First-principles data

We ran DFT (PBEsol) on diffusion of the pair of substitutional Mg and a vacancy on Si sites along the (011) twin boundary in C54 TiSi2 (with a the shortest axis and c the longest) (remark: not checked against measurements) and found that its migration barrier along [100] is 1.67 eV, its migration barrier along [01-1] is 1.66 eV, its lowest-direction migration energy relative to bulk is 0.52 eV and its migration barrier in the easiest direction minus the bulk's, plus the segregation energy is -0.34 eV.
When the band of the bend of NH bonded to two Si (mixed with the rock of BH2 bonded to B and N; the 3rd highest in wavenumber of 3 such; one mode per cell) at the reacting site after the step N-H* + B2H6 → N-B2H5* + H2 on β-Si3N4(0001) with 6.0 NH2 and 6.0 NH per nm² (1.5 nm² cell) is calculated with rev-vdW-DF2 (remark: such values missed their lab check in r2SCAN+rVV10; the product may have lower forms), the harmonic frequency is 787 cm-1.
When Al_3 on F-terminated TiN(111), F filling every site of the next N layer (lowest form found, unreacted with the surface) is calculated with r2SCAN+rVV10 (remark: this method missed its lab check; rests on an intact structure that is metastable against reacting with the surface; an idealized termination), the excess energy per atom relative to the bulk metal is 2.17 eV and the binding energy per atom relative to free atoms (positive = bound) is 1.57 eV.
We ran r2SCAN on HSE06 geometries on Zr on Al's site next to interstitial H in wurtzite AlN [P63mc] (charge -1, spin 1/2, about Cs symmetry, nucleus: Al with 4 N at 1.83 to 1.91 Å, 5.31 Å from the atom with the most spin) (remark: the sign means little, as η is near 1) and found that its e²qQ/h of ²⁷Al is -3.66 MHz.
When O* on Si/Ti-terminated TiSi(210) (axes b < c < a, 1.0 O atoms/nm², most stable site) is calculated with r2SCAN+rVV10 on rescaled rev-vdW-DF2 geometries (remark: the same calculation in rev-vdW-DF2 missed its lab check on pure metals), the binding energy of O on the surface with respect to gaseous H2O − H2 (negative when exothermic) is -1.68 eV.
We ran optB88-vdW//rev-vdW-DF2 on H2O(ads) → OH(ads) + H(ads) on WSi2(112) (tetragonal, Si termination, O precoverage 14.5 nm⁻²) (1.24 nm² cell) (remark: the same calculation in rev-vdW-DF2 missed its lab check on clean surfaces' barriers; the surface itself rearranges; the layer rearranges into a lower form than its reference; the layer rearranges into a higher form than its reference, and a lower one may exist; the layer has a lower arrangement that the search missed; may include a further rebuilding of the surface; only an estimate, as no saddle converged) and found that its E_a,rev (from separately adsorbed products) is 2.60 eV.
When a Si dangling bond backed by two Si and one Ge near the interface of the HfO2/SiO2 stack on Si0.75Ge0.25(001) strained to Si (0.4 Å into the Si0.75Ge0.25 from interface 1, the upper (001) face of Si0.75Ge0.25 against SiO2, total charge 0, reaction: Si• + NH3 → Si-NH2 + H) is calculated with r2SCAN meta-GGA (remark: one path at one site in one model; the bonds that change differ from those named; the released atom ends up bonded, not free; not checked against measurements), the initial-state energy, E_IS, with the lone neutral dangling bond and NH3 in the gas phase as the energy zero is -0.77 eV and the transition-state energy, E_TS, with the bare neutral dangling bond and NH3 in the gas phase as the energy zero is 0.64 eV.
We ran DFT (PBEsol) on the band of the skeletal bend at CH bonded to two C and Hf (the lower in wavenumber of 2 such; 2 modes per cell) at the reacting site before the step O-Hf(C5H5)(OH)2* + H2O → O-Hf(OH)3* + CpH (earlier: HfCp(NMe2)3 binds at O-H and loses NMe2 as HNMe2, then H2O replaces the grafted group's NMe2 with OH, releasing HNMe2 (twice)) on hydroxylated α-cristobalite SiO2(101) (single silanols, 4.9 OH/nm²) (1.6 nm² cell) (remark: not checked against measurements) and found that its IR intensity per cell with the field normal to the surface is 0.5 km/mol.